Computed values

* F₄Fe₂O (Cc): a study of an altermagnet's splitting in HSE06 (with r2SCAN+U's k-mesh correction) average altermagnetic spin splitting (HSE06) 0.038 eV
* F₄LiTi (I4₁md): a test of r2SCAN+rVV10's magnetic order (no splitting calculated) average altermagnetic spin splitting (HSE06) 0.000 eV
* Cl₆Cs₂CuHg (P4₂/mnm): a test of r2SCAN+rVV10's magnetic order (no splitting calculated) average altermagnetic spin splitting (HSE06) 0.000 eV
* CuMnS₂Tl (I4̄m2): a test of r2SCAN's magnetic order (no splitting calculated) average altermagnetic spin splitting (HSE06) 0.000 eV
* CrO (P42/mmc): a test of r2SCAN+U's magnetic order (no splitting calculated) average altermagnetic spin splitting (HSE06) 0.000 eV
* MgMn₄Se₅ (P6₃/mmc): a test of r2SCAN+rVV10's magnetic order (no splitting calculated) average altermagnetic spin splitting (HSE06) 0.000 eV
* MoO₄Ta (P4̄2₁m): a test of r2SCAN+U's magnetic order (no splitting calculated) average altermagnetic spin splitting (HSE06) 0.000 eV
* FeMoO₅P (Pnma): a test of r2SCAN+U's magnetic order (no splitting calculated) average altermagnetic spin splitting (HSE06) 0.000 eV
* chalcopyrite MnP₂Si: a study of an altermagnet's splitting in HSE06 (with r2SCAN's k-mesh correction) average altermagnetic spin splitting (HSE06) 0.048 eV
* CoF3 (C2/c): a study of an altermagnet's splitting in HSE06 (with r2SCAN's k-mesh correction) (remark: from a coarse k-mesh) average altermagnetic spin splitting (HSE06) 0.056 eV
* CdMnO₄Rh (Imma): a study of an altermagnet's splitting in HSE06 (with r2SCAN's k-mesh correction) average altermagnetic spin splitting (HSE06) 0.048 eV
* F₈Fe₂Mn₃O₂ (P4₂/mnm): a test of r2SCAN+U's magnetic order (no splitting calculated) average altermagnetic spin splitting (HSE06) 0.000 eV
* FFeH₂O₂ (Cc): a study of an altermagnet's splitting in HSE06 (with r2SCAN's k-mesh correction) average altermagnetic spin splitting (HSE06) 0.046 eV
* F₆HfV (Fm3̄m): a test of r2SCAN+U's magnetic order (no splitting calculated) average altermagnetic spin splitting (HSE06) 0.000 eV
* MgMnTe₂ (Imm2): a study of an altermagnet's splitting in HSE06 (with r2SCAN+rVV10's k-mesh correction) (remark: from a coarse k-mesh) average altermagnetic spin splitting (HSE06) 0.112 eV
* CoTc2O8 (C2/c): a test of r2SCAN's magnetic order (no splitting calculated) average altermagnetic spin splitting (HSE06) 0.000 eV